* In2NAs (I-42d): PET-OMat-S (machine-learned potential) volume 21.8 Å³/atom
* In₂GaP₃ (Cmc2₁, No. 36): DFT-PBE energy of formation -0.28 eV/atom
* Cd3Zn5S8 (P3m1): SevenNet-l3i5 (machine-learned potential) shear modulus (Hill average) 20.73 GPa, Young's modulus (Hill average) 55.89 GPa, elastic constant C11 88.51 GPa, elastic constant C12 47.67 GPa, elastic constant C13 42.10 GPa, elastic constant C33 114.5 GPa
* anatase TiO₂ (I4₁/amd, No. 141), +3% biaxial strain in the (001) plane: DFT-PBEsol energy relative to the unstrained cell 18.03 meV/atom, mean in-plane stress, positive in tension 8.773 GPa
* Ba₃Ti₂SnO₉ (Cmmm, No. 65), -0.75% biaxial strain in the (010) plane: rigid-ion Morse (force field) energy relative to the unstrained cell 1.581 meV/atom, mean in-plane stress, positive in tension -2.581 GPa
* PdNi₃Si₄ (Pm, No. 6): DFT-PBE (remark: doubtful: it includes the strain energy of another functional's geometry) energy of formation -0.48 eV/atom
* AuPdSn₂ (P3̄m1, No. 164): PET-MAD-S 1.6 (machine-learned potential) energy of formation -0.31 eV/atom
* LiSr₃IrO₆ (R3̄c, No. 167): TPSS density of states within about 0.4 eV of the Fermi level 0.355 states/eV per atom, spin polarisation near the Fermi level -63.34 %, largest spin moment on one atom 1.101 μB
* B₄As₃Sb (Cm, No. 8): DFT-PBEsol shortest distance from B to its first shell of neighbours 2.039 Å, longest distance from B to its first shell of neighbours 2.244 Å
* ordered Si₀.₅Ge₀.₅ (Cm, No. 8), -0.8% uniaxial strain along [010]: HSE06@PBE calculated smallest direct gap 1.373 eV
* ellisite (Tl₃AsS₃), at 6 GPa: HSE06@PBE calculated band gap 0.82 eV
* Bi₂RuFeO₆ (P4/mmm, No. 123): CHGNet 0.3.0 (machine-learned potential) lowest optical phonon at the zone centre (negative if imaginary) -259.9 cm⁻¹